With DFT (r2SCAN), we obtain for a (201)-oriented surface of vanadium iron germanide V$_2$FeGe (P4$_2$/mmc, No. 131) a surface energy of 2.2 J/m².
Calculations on Mg$_5$Se$_4$S (10$\bar{1}$7) (R$\bar{3}$m, No. 166) with r²SCAN+rVV10 yield a surface energy of 0.7 J/m².
With r²SCAN+rVV10, we obtain for a (111)-oriented surface of Sc-Os-Al compound Sc$_6$Os$_7$Al$_{16}$ (Fm$\bar{3}$m, No. 225) a surface energy of 2.1 J/m².
Calculations on cubic BP (311) with DFT (r2SCAN) (remark: may be polar) yield a surface energy of 2.2 J/m².
With DFT (r2SCAN), we obtain for a (201)-oriented surface of titanium rhenium boride Ti$_2$ReB$_2$ (P4/mbm, No. 127) a surface energy of 3.4 J/m².
With DFT (r2SCAN), we obtain for the (01-11) surface of Ta2Nb (P-3m1) a surface energy of 2.5 J/m².
With r²SCAN+rVV10, we obtain for rock-salt LaAs (100) a surface energy of 0.8 J/m².
With DFT (r2SCAN), we obtain for a (111)-oriented surface of Mg-Zr-Pt compound MgZrPt$_6$ (P4/mmm, No. 123) a surface energy of 2.1 J/m².